Computed values

CsAgO2 in Pmmm
functional: PBEsol
remark: doubtful
static dielectric constant: 10